First-principles data

1. AlTiN$_2$ [R$\bar{3}$m]: LDA (remark: doubtful: it includes the strain energy of another functional's geometry) heat of formation -1.78 eV/atom
2. Sn$_2$Pt$_3$Pd$_5$Zr$_8$Ge$_2$Si$_4$ [Cm]: HSE06 heat of formation -1.03 eV/atom
3. Hf3S2Se3Te [Cm]: r2SCAN+D3(BJ) heat of formation -1.56 eV/atom
4. SnZn$_2$Ag$_2$ [P4/mbm]: HSE06 (remark: doubtful: it includes the strain energy of another functional's geometry) heat of formation 0.08 eV/atom